First-principles data

DFT (r2SCAN) predicts that the 14 O atoms (those within 4 Å of the defect) at an O vacancy (charge +2; the missing O was bonded to 3 Ga; nearest metals Ga at 2.5 Å, Ga at 3.3 Å, Zn at 3.3 Å, Zn at 3.4 Å and Ga at 3.5 Å) in Ga-Zn-O in the amorphous phase (Ga:Zn at. ratio 2:1) (remark: not checked against measurements; a learned potential made the glass; includes a lasting rearrangement of the glass; without the cell's charged background, about 0.2 eV higher per unit of positive charge) has an average O 1s XPS binding-energy shift (initial-state approximation, referenced to the same atoms without the defect) of 0.15 eV.